Simulation summary

DFT-r2SCAN gives BaPb3S4 in No. 166 a calculated density of 6.53 g/cm3, a formation energy with respect to competing phases of 20 meV atom⁻¹ and a cohesive energy E_c of 3.88 eV atom⁻¹.
DFT-r2SCAN gives LiAg2Ga in No. 225 a calculated density of 7.76 g/cm3, a formation energy with respect to competing phases of -12 meV atom⁻¹, a cohesive energy E_c of 2.73 eV atom⁻¹ and a N(E_F) of 0.27 per eV per atom.
DFT-r2SCAN predicts that Zr5GaSn3 in No. 193 has a calculated density of 7.59 g/cm3, a formation energy with respect to competing phases of -62 meV atom⁻¹, a cohesive energy E_c of 5.29 eV atom⁻¹ and a N(E_F) of 0.62 per eV per atom.
DFT-r2SCAN predicts that Rh2Ir7C in No. 160 has a calculated density of 19.47 g/cm3, a cohesive energy E_c of 6.71 eV atom⁻¹ and a N(E_F) of 0.902 per eV per atom.
DFT-r2SCAN predicts that Ca2SbO3(OH)3 in No. 185 has a calculated density of 3.51 g/cm3, a formation energy with respect to competing phases of 38 meV atom⁻¹ and a cohesive energy E_c of 4.58 eV atom⁻¹.
DFT-PBEsol predicts that LuScNi2B8 in No. 38 has a calculated density of 6.66 g/cm3 and a N(E_F) of 0.32 per eV per atom.
r2SCAN+rVV10 gives Ba2BiSb2 in No. 71 a calculated density of 6.60 g/cm3, a formation energy with respect to competing phases of -4 meV atom⁻¹, a cohesive energy E_c of 3.54 eV atom⁻¹ and a N(E_F) of 0.43 per eV per atom.
r2SCAN+D4 gives Br2O in Pna21 a calculated density of 4.02 g/cm3 and a formation energy with respect to competing phases of 248 meV atom⁻¹.
r2SCAN+rVV10 gives AlOCl in No. 59 a calculated density of 2.95 g/cm3, a formation energy with respect to competing phases of 5 meV atom⁻¹ and a cohesive energy E_c of 5.33 eV atom⁻¹. When it is measured, the density is 2.6 g/cm³ (powder, X-ray density, X-ray diffraction).
DFT-r2SCAN gives CaW2Al4 in No. 139 a calculated density of 7.08 g/cm3 and a N(E_F) of 0.52 per eV per atom.
DFT-r2SCAN gives RaBa3N in No. 63 a calculated density of 3.98 g/cm3, a formation energy with respect to competing phases of 58 meV atom⁻¹, a cohesive energy E_c of 2.78 eV atom⁻¹ and a N(E_F) of 1.12 per eV per atom.
optB86b-vdW predicts that LiCu in No. 166 has a calculated density of 4.66 g/cm3, a formation energy with respect to competing phases of 55 meV atom⁻¹ and a N(E_F) of 0.33 per eV per atom.
DFT-r2SCAN predicts that half-Heusler ThPtSn has a calculated density of 11.55 g/cm3 and a cohesive energy E_c of 6.14 eV atom⁻¹.
DFT-r2SCAN predicts that Li4Ti11B6O12 in No. 12 has a calculated density of 4.60 g/cm3, a formation energy with respect to competing phases of 26 meV atom⁻¹, a cohesive energy E_c of 6.26 eV atom⁻¹ and a N(E_F) of 0.21 per eV per atom.
DFT-r2SCAN gives Na2SrGeO4 in No. 121 a calculated density of 4.09 g/cm3 and a cohesive energy E_c of 4.61 eV atom⁻¹.
DFT-r2SCAN gives WMoC2 in No. 187 a calculated density of 12.15 g/cm3, a formation energy with respect to competing phases of 2 meV atom⁻¹, a cohesive energy E_c of 7.37 eV atom⁻¹ and a N(E_F) of 0.17 per eV per atom.
r2SCAN+rVV10 predicts that Zr2SbN in P63/mmc has a calculated density of 7.62 g/cm3, a formation energy with respect to competing phases of 128 meV atom⁻¹, a cohesive energy E_c of 6.19 eV atom⁻¹ and a N(E_F) of 0.40 per eV per atom.
DFT-PBEsol gives BiNbS2 in No. 160 a calculated density of 7.13 g/cm3 and a N(E_F) of 0.44 per eV per atom.
r2SCAN+rVV10 predicts that vacancy-ordered double perovskite Cs2TiCl6 has a calculated density of 3.34 g/cm3 and a cohesive energy E_c of 3.83 eV atom⁻¹. In experiments on Cs2TiCl6 (Fm-3m), the density is 3.28 g/cm³ (298 K).
rev-vdW-DF2 predicts that Y2Br3 in No. 12 has a calculated density of 4.73 g/cm3 and a formation energy with respect to competing phases of -26 meV atom⁻¹.
r2SCAN+rVV10 predicts that NaGaGeSe4 in No. 82 has a calculated density of 4.21 g/cm3, a formation energy with respect to competing phases of 24 meV atom⁻¹ and a cohesive energy E_c of 3.42 eV atom⁻¹.
r2SCAN+rVV10 predicts that cubic BAs in No. 216 has a calculated density of 5.23 g/cm3, a formation energy with respect to competing phases of 7 meV atom⁻¹ and a cohesive energy E_c of 4.80 eV atom⁻¹. Experimentally, it has a density of 5.22 g/cm³.
DFT-r2SCAN gives Sr2Cu2Ga in P-3m1 a calculated density of 4.42 g/cm3, a formation energy with respect to competing phases of 14 meV atom⁻¹, a cohesive energy E_c of 3.07 eV atom⁻¹ and a N(E_F) of 0.53 per eV per atom.
r2SCAN+rVV10 gives BiSBr in No. 12 a calculated density of 6.34 g/cm3, a formation energy with respect to competing phases of 30 meV atom⁻¹ and a cohesive energy E_c of 2.99 eV atom⁻¹. In the lab, BiSBr (Pnma) shows a density of 6.83 g/cm³ (298 K, X-ray).